tetragonal LaSiZr (space group P4/nmm) by PBEsol => formation enthalpy -0.62 eV/atom
tetragonal AgB2CuF10 (space group P4) by PBEsol => formation enthalpy -2.14 eV/atom
monoclinic Ag3RbSe2 (space group C2/m) by PBEsol => formation enthalpy -0.41 eV/atom
cubic CuHfMgZn (space group F-43m) by r²SCAN+SOC (remark: doubtful: it includes the strain energy of another functional's geometry) => formation enthalpy -0.16 eV/atom